[r2SCAN meta-GGA] Mg2TaPd3Sb3 (space group Cc): effective mass of electrons at an angle of 7° to the normal of the ab plane = 0.54 m₀, me* (7° from [100]) = 0.76 m₀, electron effective mass along b = 0.80 m₀
[r2SCAN meta-GGA] SrAgGe₂O₆ (space group C2/c): effective mass of conduction electrons along a direction inclined 9° to the reciprocal lattice vector a* = 7.8 m₀, electron effective mass along a direction 9° from [001] = 12 m₀, electron effective mass along b = 17 m₀
[r2SCAN+rVV10] ThP₂S₆ (space group P4₂/m): me* (∥ ab) = 3.1 m₀, electron effective mass along the c axis = 1.6 m₀
[r2SCAN meta-GGA] Li₂CaSiS₄ (space group I-42m): me* (∥ ab) = 0.52 m₀, electron effective mass along the c axis = 0.45 m₀
[r2SCAN meta-GGA] SrMg3GeN4 (space group Cm): electron effective mass along b = 0.20 m₀, electron effective mass along a direction 20° from [001] = 0.29 m₀, effective mass of conduction electrons along a direction inclined 20° to the reciprocal lattice vector a* = 0.44 m₀
[r2SCAN+rVV10] CsTe4 (space group P21/c): electron effective mass along b = 0.31 m₀, effective mass of electrons at an angle of 11° to the normal of the ab plane = 1.1 m₀, me* (11° from [100]) = 4.8 m₀
[r2SCAN+rVV10] Cs3Ho2Br9 (space group R-3c): me* (∥ ab) = 9.9 m₀, electron effective mass along the c axis = 1.6 m₀
[r2SCAN meta-GGA] HfSnMoO₆ (space group P4₂nm): me* (∥ ab) = 7.0 m₀, electron effective mass along the c axis = 30 m₀
[r2SCAN meta-GGA] La4Ti5O2S12 (space group Amm2): a-axis electron effective mass = 2.0 m₀, electron effective mass along b = 4.0 m₀, electron effective mass along the c axis = 16 m₀
[r2SCAN+U] Li4BiMnO6 (space group C2): effective mass of conduction electrons along a direction inclined 14° to the reciprocal lattice vector a* = 0.72 m₀, electron effective mass along b = 0.78 m₀, electron effective mass along a direction 14° from [001] = 1.3 m₀
[r2SCAN+rVV10] C₁₂H₁₆O₄ (space group P-1): electron mass 12° off the [1−11] direction = 1.4 m₀, effective electron mass along a direction 5° from [010] = 4.5 m₀, electron mass 7° off the [10−1] direction = 8.5 m₀
[r2SCAN meta-GGA] MgMn₂S₄ (space group I4₁/amd): me* (∥ ab) = 0.53 m₀, electron effective mass along the c axis = 0.87 m₀
[r2SCAN+rVV10] cesium aluminum chloride (CsAlCl₄) (space group Pnma): a-axis electron effective mass = 0.43 m₀, electron effective mass along b = 0.44 m₀, electron effective mass along the c axis = 0.44 m₀
[r2SCAN+U] Mg₁₄NiCrO₁₆ (space group Pmmm): a-axis electron effective mass = 1.2 m₀, electron effective mass along the c axis = 6.3 m₀, electron effective mass along b = 17 m₀
[r2SCAN meta-GGA] La₃TiO₄Cl₅ (space group Pnma): electron effective mass along b = 1.1 m₀, electron effective mass along the c axis = 9.0 m₀
[r2SCAN+U+rVV10] vanadium diiodide (VI₂) (space group R-3m): me* (∥ ab) = 2.1 m₀, electron effective mass along the c axis = 15 m₀
[r2SCAN+rVV10] Pd₂Se₃ (space group Pmmn): electron effective mass along the c axis = 0.50 m₀, a-axis electron effective mass = 0.78 m₀, electron effective mass along b = 1.4 m₀
[r2SCAN+rVV10] S2Br2 (space group Aea2): electron effective mass along b = 2.3 m₀, electron effective mass along the c axis = 2.5 m₀, a-axis electron effective mass = 41 m₀
[r2SCAN meta-GGA] Na₃Cd₂NpS₆ (space group C2/m): a-axis electron effective mass = 2.7 m₀, electron effective mass along b = 6.4 m₀, conduction-band effective mass normal to the (001) plane = 12 m₀
[r2SCAN+rVV10] δ-germanium(IV) sulfide (space group I4₁/acd): me* (∥ ab) = 0.63 m₀, electron effective mass along the c axis = 1.3 m₀
[r2SCAN meta-GGA] CaMg₃SiN₄ (space group I4₁/a): me* (∥ ab) = 0.37 m₀, electron effective mass along the c axis = 0.39 m₀
[r2SCAN+rVV10] Tl6HgBr8 (space group R-3): me* (∥ ab) = 0.71 m₀, electron effective mass along the c axis = 1.2 m₀
[r2SCAN meta-GGA] Na₃PuS₄ (space group P2/c): effective mass of electrons at an angle of 19° to the normal of the ab plane = 1.8 m₀, electron effective mass along b = 7.1 m₀, me* (19° from [100]) = 8.9 m₀
[r2SCAN meta-GGA] Bi₆TiV₂O₁₆ (space group C2): electron effective mass along b = 0.94 m₀, effective mass of electrons at an angle of 3° to the normal of the ab plane = 2.6 m₀, me* (3° from [100]) = 9.3 m₀
[r2SCAN meta-GGA] CaCuTi(PO₄)₃ (space group R3c): me* (∥ ab) = 8.3 m₀, electron effective mass along the c axis = 9.5 m₀
[r2SCAN+rVV10] ScInBr4 (space group C2/m): electron effective mass along b = 0.55 m₀, a-axis electron effective mass = 2.5 m₀
[r2SCAN meta-GGA] strontium stannate (SrSnO₃) (space group R-3c): me* (∥ ab) = 0.37 m₀, electron effective mass along the c axis = 0.31 m₀
[r2SCAN meta-GGA] YZr₄O₉ (space group P1): effective electron mass along a direction 26° from [010] = 2.3 m₀, electron effective mass along a direction 40° from [001] = 2.7 m₀, effective mass of electrons at an angle of 38° to the normal of the ab plane = 5.0 m₀
[r2SCAN+U] Li₃Mn₃Ti₂O₁₀ (space group P-1): electron mass 5° off the [10−1] direction = 8.3 m₀, effective electron mass along a direction 11° from [010] = 14 m₀
[r2SCAN meta-GGA] calcium hafnate (CaHfO₃) (space group P4/mbm): me* (∥ ab) = 0.73 m₀, electron effective mass along the c axis = 0.38 m₀
[r2SCAN meta-GGA] K₂Rh₂SnO₆ (space group C2/m): me* (19° from [100]) = 1.6 m₀, electron effective mass along b = 1.9 m₀, effective mass of electrons at an angle of 19° to the normal of the ab plane = 7.6 m₀
[r2SCAN+rVV10] NaFeCl₁₄ (space group P1): effective electron mass m*e (∥ [1−1−1]) = 4.6 m₀